DFT results

Within MS0, ordered Hf0.5Zr0.5VSi (space group I4mm) (lattice parameters set to HfZrNb2Si2 values) is found to have a near-Fermi-level density of states (DOS, window half-width ≈ 0.2 eV) of 0.560 states/eV per atom.

Within DFT-r2SCAN, 4H-zinc monosulfide ([11-20] axis strained uniaxially by -2%) is found to have a mean transverse strain ε_trans of 0.573 %.

Within PET-OMat-S (machine-learned potential), Ni8PtPdCo2 (space group C2/m) is found to have a Hill shear modulus of 90.76 GPa, an isotropic Young's modulus in the Voigt–Reuss–Hill (VRH) scheme of 233.9 GPa, a frequency of the highest optical mode at Γ in the computed cell of 277.8 cm-1, a mixing energy relative to CoPdNi4 and CoPtNi4 in the Cmmm structure of -2.048 meV per atom, a Hill-averaged Poisson ratio of 0.289 and a speed of sound (longitudinal, polycrystalline) of 5.380 km/s.

Within WC, Ca4SeSF4 (space group Cmmm) is found to have a theoretical band-gap energy of 3.01 eV.

Ga5NP4 (space group I-4) was studied in RS-DDH, where its theoretical Eg^dir equals 2.162 eV.

RuWTiC (space group P-6m2) was studied in DFT-r2SCAN, where its length of lattice vector a equals 2.958 Å, its unit cell dimension c equals 13.33 Å, its volumetric mass density equals 11.34 g/cc and its ⟨dNN⟩ equals 2.256 Å.

TiZrHfS6 (space group P3m1) (uniaxial ε_[11-20] = +1.5%, ε⊥ = 0) was studied in PET-OMat-S+D3(BJ) (machine-learned potential), where its E_strain equals 1.933 meV per atom and its uniaxial stress (+ tensile, − compressive) equals 2.010 GPa.

PbMg4Te2Se3 (space group Cm) was studied in evGW@r2SCAN, where its theoretical Eg^dir equals 3.319 eV.

Within DFT-r2SCAN, InPdCuY (space group F-43m) (lattice parameters set to YPtPdIn values) is found to have a near-Fermi-level density of states (DOS, window half-width ≈ 0.2 eV) of 0.553 states/eV per atom, an average vF of 5.911 10⁵ m/s, a ħω_p (directional average) of 5.336 eV and a directionally averaged resistivity–mean free path product of 11.26 10⁻¹⁶ Ω m².

AcLiPH (space group P4/nmm) was studied in DFT-PBEsol (remark: without LO-TO splitting), where its highest phonon wavenumber at q = 0 (without LO–TO splitting) equals 962 cm-1.

Within DFT-HSE06, SnIr7 (space group Fm-3m) (remark: without LO-TO splitting) is found to have a highest phonon wavenumber at q = 0 (without LO–TO splitting) of 227 cm-1.

Within DFT-HSE06, Cu2HgSiSe4 (space group I-42m) is found to have a theoretical band-gap energy of 1.01 eV.

Within DFT-PBEsol, W2SrO6 (space group C2/m) (-1.5% (001) biaxial strain) (remark: without LO-TO splitting) is found to have a highest phonon wavenumber at q = 0 (without LO–TO splitting) of 770 cm-1.

Within DFT-r2SCAN, Co5V (space group Cmmm) (remark: doubtful) is found to have a cell volume per atom of 11.0 Å^3/atom.

B2PSb (space group R3m) (under 4 GPa) was studied in CAM-B3LYP, where its theoretical band-gap energy equals 3.73 eV.

Within DFT-HSE06, Cu2YMg (space group Fm-3m) (remark: without LO-TO splitting) is found to have a highest phonon wavenumber at q = 0 (without LO–TO splitting) of 228 cm-1.